Simulation summary

orthorhombic HgCuSeCl (Pbam) by r2SCAN meta-GGA -> electrons per atom (filled shells, Cu 3d) 9.8, band centre from the valence band top (filled shells, Cu 3d) -1.68 eV, electrons per atom (filled shells, Hg 5d) 9.9, band centre from the valence band top (filled shells, Hg 5d) -7.17 eV, electrons per atom (filled shells, Se 4p) 4.8, band centre from the valence band top (filled shells, Se 4p) -3.89 eV
monoclinic PdCd$_2$Rb$_2$Cl$_8$ (C2/m) by r2SCAN+rVV10 -> electrons per atom (filled shells, Rb 4p) 6.0, band centre from the valence band top (filled shells, Rb 4p) -9.14 eV, electrons per atom (filled shells, Cd 4d) 10, band centre from the valence band top (filled shells, Cd 4d) -7.35 eV, electrons per atom (filled shells, Pd 4d) 8.8, band centre from the valence band top (filled shells, Pd 4d) -1.46 eV
monoclinic Li$_3$CoCO$_7$P (P2$_1$/m) by r2SCAN+U -> electrons per atom (filled shells, O 2p) 5.0, band centre from the valence band top (filled shells, O 2p) -3.55 eV
monoclinic Al$_2$BaP$_2$ (P2$_1$/c) by r2SCAN meta-GGA -> electrons per atom (filled shells, Ba 5p) 6.0, band centre from the valence band top (filled shells, Ba 5p) -13.60 eV, electrons per atom (filled shells, Al 3p) 1.9, electrons per atom (filled shells, P 3p) 4.3, band centre from the valence band top (filled shells, P 3p) -2.68 eV
monoclinic K$_3$CsSb$_2$O$_5$ (Cm) by r2SCAN meta-GGA -> electrons per atom (filled shells, Cs 5p) 5.9, band centre from the valence band top (filled shells, Cs 5p) -7.54 eV, electrons per atom (filled shells, K 3p) 6.0, band centre from the valence band top (filled shells, K 3p) -12.60 eV, electrons per atom (filled shells, Sb 5s) 1.3, band centre from the valence band top (filled shells, Sb 5s) -6.26 eV
Mg2Pd5In (Pbam) by r2SCAN meta-GGA -> electrons per atom (filled shells, Pd 4d) 9.5, band centre from the Fermi level (filled shells, Pd 4d) -2.69 eV, electrons per atom (filled shells, In 5s) 1.2, band centre from the Fermi level (filled shells, In 5s) -6.29 eV, electrons per atom (filled shells, In 5p) 2.4, band centre from the Fermi level (filled shells, In 5p) -3.22 eV
monoclinic Bi$_6$IrCo (C2/m) by r2SCAN+rVV10 -> electrons per atom (filled shells, Co 3d) 8.0, band centre from the Fermi level (filled shells, Co 3d) -1.37 eV, electrons per atom (filled shells, Ir 5d) 8.2, band centre from the Fermi level (filled shells, Ir 5d) -2.58 eV, electrons per atom (filled shells, Bi 6s) 1.8, band centre from the Fermi level (filled shells, Bi 6s) -10.81 eV
Ni6Pt2Ge (C2/m) by r2SCAN meta-GGA -> electrons per atom (filled shells, Ni 3d) 8.8, band centre from the Fermi level (filled shells, Ni 3d) -2.07 eV, electrons per atom (filled shells, Pt 5d) 9.0, band centre from the Fermi level (filled shells, Pt 5d) -3.81 eV, electrons per atom (filled shells, Ge 4s) 1.4, band centre from the Fermi level (filled shells, Ge 4s) -9.99 eV
LaIrSi (P213) by r2SCAN meta-GGA -> electrons per atom (filled shells, La 5d) 2.0, band centre from the Fermi level (filled shells, La 5d) -2.47 eV, electrons per atom (filled shells, La 4f) 0.2, band centre from the Fermi level (filled shells, La 4f) -1.79 eV, electrons per atom (filled shells, Ir 5d) 8.1, band centre from the Fermi level (filled shells, Ir 5d) -2.92 eV
Sc2RhPtAl4 (Amm2) by r2SCAN meta-GGA -> electrons per atom (filled shells, Al 3p) 2.3, band centre from the Fermi level (filled shells, Al 3p) -3.16 eV
orthorhombic MnCoCs$_2$S$_4$ (Fddd) by r2SCAN+rVV10 -> electrons per atom (filled shells, S 3p) 4.9, band centre from the valence band top (filled shells, S 3p) -3.05 eV
Cs2Dy2Se3S (P3m1) by r2SCAN+rVV10 -> electrons per atom (filled shells, Cs 5p) 6.0, band centre from the valence band top (filled shells, Cs 5p) -8.34 eV, electrons per atom (filled shells, Dy 5d) 1.8, electrons per atom (filled shells, Se 4p) 4.9, band centre from the valence band top (filled shells, Se 4p) -1.50 eV, electrons per atom (filled shells, S 3p) 4.9
hexagonal Ga$_3$Pd$_2$Ca$_3$Ge (P-62m) by r2SCAN meta-GGA -> electrons per atom (filled shells, Ge 4s) 1.4, band centre from the Fermi level (filled shells, Ge 4s) -8.47 eV, electrons per atom (filled shells, Ge 4p) 3.0, band centre from the Fermi level (filled shells, Ge 4p) -3.30 eV
orthorhombic VTiB$_2$ (Amm2) by r2SCAN meta-GGA -> electrons per atom (filled shells, Ti 3d) 2.9, band centre from the Fermi level (filled shells, Ti 3d) -2.09 eV, electrons per atom (filled shells, V 3d) 3.9, band centre from the Fermi level (filled shells, V 3d) -1.88 eV, electrons per atom (filled shells, B 2p) 2.6, band centre from the Fermi level (filled shells, B 2p) -3.83 eV
hexagonal Bi$_2$RhHo$_6$ (P-62m) by r2SCAN+rVV10 -> electrons per atom (filled shells, Ho 5d) 2.1, band centre from the Fermi level (filled shells, Ho 5d) -1.88 eV, electrons per atom (filled shells, Rh 4d) 8.3, band centre from the Fermi level (filled shells, Rh 4d) -2.72 eV, electrons per atom (filled shells, Bi 6s) 1.6, band centre from the Fermi level (filled shells, Bi 6s) -11.46 eV
monoclinic Cs$_2$AsTe$_3$ (P2$_1$/c) by r2SCAN+rVV10 -> electrons per atom (filled shells, Te 5s) 1.9, band centre from the valence band top (filled shells, Te 5s) -10.45 eV, electrons per atom (filled shells, Te 5p) 4.5, band centre from the valence band top (filled shells, Te 5p) -1.86 eV
PdAu2Bi (F-43m) by r2SCAN meta-GGA -> electrons per atom (filled shells, Pd 4d) 9.4, band centre from the Fermi level (filled shells, Pd 4d) -2.68 eV, electrons per atom (filled shells, Au 5d) 9.7, band centre from the Fermi level (filled shells, Au 5d) -4.64 eV, electrons per atom (filled shells, Bi 6s) 1.9, band centre from the Fermi level (filled shells, Bi 6s) -11.23 eV
orthorhombic GaCoMn$_2$ (Imm2) by r2SCAN meta-GGA -> electrons per atom (filled shells, Mn 3d) 5.7, band centre from the Fermi level (filled shells, Mn 3d) -3.02 eV, electrons per atom (filled shells, Co 3d) 7.8, band centre from the Fermi level (filled shells, Co 3d) -2.43 eV, electrons per atom (filled shells, Ga 4s) 1.3, band centre from the Fermi level (filled shells, Ga 4s) -7.53 eV
Au4GaBi5 (C2/m) by r2SCAN+rVV10 -> electrons per atom (filled shells, Au 5d) 9.6, band centre from the Fermi level (filled shells, Au 5d) -5.00 eV, electrons per atom (filled shells, Ga 4s) 1.5, band centre from the Fermi level (filled shells, Ga 4s) -6.44 eV, electrons per atom (filled shells, Ga 4p) 2.2, band centre from the Fermi level (filled shells, Ga 4p) -4.28 eV
monoclinic Zn$_2$La$_3$Si$_4$ (C2/m) by r2SCAN meta-GGA -> electrons per atom (filled shells, Si 3p) 3.1, band centre from the Fermi level (filled shells, Si 3p) -3.03 eV
orthorhombic Ta$_4$FeNiO$_{12}$ (Cmmm) by r2SCAN+U -> electrons per atom (filled shells, Ni 3d) 8.2, band centre from the valence band top (filled shells, Ni 3d) -3.81 eV, electrons per atom (filled shells, Fe 3d) 6.1, band centre from the valence band top (filled shells, Fe 3d) -3.31 eV, electrons per atom (filled shells, Ta 5d) 2.3, band centre from the valence band top (filled shells, Ta 5d) -5.44 eV
triclinic NiAg$_4$TeO$_6$ (P-1) by r2SCAN+U -> electrons per atom (filled shells, Ag 4d) 9.8, band centre from the valence band top (filled shells, Ag 4d) -2.91 eV, electrons per atom (filled shells, Ni 3d) 8.2, band centre from the valence band top (filled shells, Ni 3d) -2.95 eV, electrons per atom (filled shells, Te 5s) 0.7, band centre from the valence band top (filled shells, Te 5s) -10.52 eV
monoclinic InZnRbBr$_4$ (P2$_1$/m) by r2SCAN+rVV10 -> electrons per atom (filled shells, In 5p) 0.8, electrons per atom (filled shells, Br 4p) 5.6, band centre from the valence band top (filled shells, Br 4p) -1.92 eV
cubic Zr$_7$Mg (Fm-3m) by r2SCAN meta-GGA -> electrons per atom (filled shells, Zr 4d) 3.2, band centre from the Fermi level (filled shells, Zr 4d) -1.30 eV
orthorhombic Zr$_2$TeSe$_2$ (Immm) by r2SCAN+rVV10 -> electrons per atom (filled shells, Se 4p) 4.5, band centre from the Fermi level (filled shells, Se 4p) -4.39 eV
tetragonal SnZnK$_2$Te$_4$ (I-42m) by r2SCAN+rVV10 -> electrons per atom (filled shells, Sn 5p) 2.3, electrons per atom (filled shells, Te 5s) 1.8, band centre from the valence band top (filled shells, Te 5s) -10.37 eV, electrons per atom (filled shells, Te 5p) 4.8, band centre from the valence band top (filled shells, Te 5p) -1.67 eV
Mg3Ir8B6 (Fmmm) by r2SCAN meta-GGA -> electrons per atom (filled shells, Ir 5d) 8.0, band centre from the Fermi level (filled shells, Ir 5d) -3.69 eV, electrons per atom (filled shells, B 2p) 2.6, band centre from the Fermi level (filled shells, B 2p) -4.99 eV
cubic In$_{12}$PdLa$_4$ (Im-3m) by r2SCAN meta-GGA -> electrons per atom (filled shells, In 5s) 1.1, band centre from the Fermi level (filled shells, In 5s) -5.36 eV, electrons per atom (filled shells, In 5p) 1.9, band centre from the Fermi level (filled shells, In 5p) -2.64 eV
hexagonal SnPtLu (P-62m) by r2SCAN meta-GGA -> electrons per atom (filled shells, Sn 5s) 1.3, band centre from the Fermi level (filled shells, Sn 5s) -8.17 eV, electrons per atom (filled shells, Sn 5p) 2.9, band centre from the Fermi level (filled shells, Sn 5p) -3.43 eV
tetragonal Zn$_3$IrNi$_{12}$ (P4/mmm) by r2SCAN meta-GGA -> electrons per atom (filled shells, Ni 3d) 8.9, band centre from the Fermi level (filled shells, Ni 3d) -2.02 eV, electrons per atom (filled shells, Ir 5d) 8.1, band centre from the Fermi level (filled shells, Ir 5d) -3.70 eV, electrons per atom (filled shells, Zn 3d) 10, band centre from the Fermi level (filled shells, Zn 3d) -7.32 eV
Th2N3H (P3m1) by r2SCAN meta-GGA -> electrons per atom (filled shells, Th 6d) 1.8, band centre from the valence band top (filled shells, Th 6d) -2.90 eV, electrons per atom (filled shells, Th 5f) 0.6, band centre from the valence band top (filled shells, Th 5f) -1.62 eV, electrons per atom (filled shells, N 2p) 3.9, band centre from the valence band top (filled shells, N 2p) -2.01 eV
C10H18 (P21/c) by r2SCAN+rVV10 -> electrons per atom (filled shells, C 2p) 3.2, band centre from the valence band top (filled shells, C 2p) -4.03 eV, electrons per atom (filled shells, H 1s) 0.7, band centre from the valence band top (filled shells, H 1s) -4.50 eV